First-principles data

Q: What does MACE-MPA-0 (machine-learned potential) give for the (100) surface of ScFe₄P₂ (P4₂/mnm, tetragonal) (slab thickness = 10.2 Å)?
A: The surface energy is 2.20 J/m2.

Q: What does SOGGA give for the (101̄0) surface of Ti₂Rh₃Cu (P3̄m1, trigonal) (slab thickness = 7.4 Å) (remark: doubtful: it includes the strain energy of another functional's geometry)?
A: The surface energy is 2.67 J/m2.

Q: What does r²SCAN+SOC give for the (101) surface of Sc3PdGa2 (P4/mmm) (12.6 Å film)?
A: The surface energy is 1.59 J/m2.

Task: estimate the SevenNet-0 (machine-learned potential) result for the (100) surface of CaScTiPt₂ (I4̄m2, tetragonal) (slab thickness = 10.9 Å).
Answer: surface energy 0.87 J/m2

Q: What does GGA-PBEsol give for the (100) surface of Na2CN2 (C2/m) (7.1 Å film)?
A: The surface energy is 0.61 J/m2.

Task: estimate the PET-OMAD-S (machine-learned potential) result for the (001) surface of IrNi₂ (I4/mmm, tetragonal) (slab thickness = 5.1 Å).
Answer: surface energy 2.28 J/m2

Task: estimate the rev-vdW-DF2 result for the (112̄0) surface of BaGa₅ (P6/mmm, hexagonal) (slab thickness = 9.1 Å) (remark: doubtful: it includes the strain energy of another functional's geometry).
Answer: surface energy 0.66 J/m2

Q: What does HSEsol+SOC give for the (100) surface of HfO₂ (hafnium oxide) (Pbcn, orthorhombic) (slab thickness = 9.8 Å) (remark: doubtful: it includes the strain energy of another functional's geometry)?
A: The surface energy is 2.00 J/m2.

Q: What does SevenNet-0 (machine-learned potential) give for the (110) surface of TiMoN (I4₁md, tetragonal) (slab thickness = 5.9 Å)?
A: The surface energy is 2.12 J/m2.

Q: What does optB86b-vdW give for the (001) surface of YAgS₂ (P4̄2₁m, tetragonal) (slab thickness = 4.1 Å) (remark: doubtful: it includes the strain energy of another functional's geometry)?
A: The surface energy is 0.55 J/m2.

Task: estimate the HISS result for the (112̄0) surface of Hf₃NbAl₂C₂ (P3m1, trigonal) (slab thickness = 8.0 Å) (remark: doubtful: it includes the strain energy of another functional's geometry).
Answer: surface energy 2.61 J/m2

Task: estimate the HSE06 hybrid DFT result for the (110) surface of TiPdZn₂ (F4̄3m, cubic) (slab thickness = 4.3 Å) (remark: doubtful: it includes the strain energy of another functional's geometry).
Answer: surface energy 1.47 J/m2

Q: What does r2SCAN meta-GGA give for the (110) surface of RuPt3 (P4/mmm) (5.8 Å film)?
A: The surface energy is 2.38 J/m2.

Q: What does MACE-MPA-0 (machine-learned potential) give for the (100) surface of Ru₂CuO₆ (P4₂/mnm, tetragonal) (slab thickness = 6.7 Å)?
A: The surface energy is 0.77 J/m2.

Task: estimate the SOGGA result for the (010) surface of TaW₃ (Immm, orthorhombic) (slab thickness = 9.0 Å) (remark: doubtful: it includes the strain energy of another functional's geometry).
Answer: surface energy 3.59 J/m2

Task: estimate the HSE06 hybrid DFT result for the (100) surface of ZrTiO₄ (zirconium titanate) (P4̄2₁m, tetragonal) (slab thickness = 4.7 Å) (remark: doubtful: it includes the strain energy of another functional's geometry).
Answer: surface energy 0.90 J/m2

Task: estimate the r2SCAN meta-GGA result for the (110) surface of NpTe (Fm-3m) (8.6 Å film).
Answer: surface energy 0.42 J/m2

Task: estimate the HSE06 hybrid DFT result for the (100) surface of Au₂In₂Bi (Cmc2₁, orthorhombic) (slab thickness = 8.6 Å) (remark: doubtful: it includes the strain energy of another functional's geometry).
Answer: surface energy 0.56 J/m2

Task: estimate the HSE06 hybrid DFT result for the (101̄0) surface of Mg₃NiIn₃Ge₂ (P6̄2m, hexagonal) (slab thickness = 6.3 Å) (remark: doubtful: it includes the strain energy of another functional's geometry).
Answer: surface energy 0.71 J/m2

Task: estimate the vdW-DF-C09 result for the (112̄0) surface of SrHgO₂ (R3̄m, rhombohedral) (slab thickness = 11.5 Å) (remark: doubtful: it includes the strain energy of another functional's geometry).
Answer: surface energy 0.86 J/m2

Q: What does r2SCAN meta-GGA give for the (110) surface of LiMgPdSn (F-43m) (4.5 Å film)?
A: The surface energy is 0.87 J/m2.

Task: estimate the r²SCAN+rVV10 result for the (110) surface of Fe₂Ni₅ (C2/c, monoclinic) (slab thickness = 8.0 Å) (remark: doubtful: it includes the strain energy of another functional's geometry).
Answer: surface energy 2.77 J/m2

Q: What does HISS give for the (110) surface of Zr₆N₅ (C2/m, monoclinic) (slab thickness = 13.9 Å) (remark: doubtful: it includes the strain energy of another functional's geometry)?
A: The surface energy is 2.42 J/m2.

Task: estimate the HSE06 hybrid DFT result for the (010) surface of Pd₆NiAl₂ (Fmmm, orthorhombic) (slab thickness = 10.3 Å) (remark: doubtful: it includes the strain energy of another functional's geometry).
Answer: surface energy 1.33 J/m2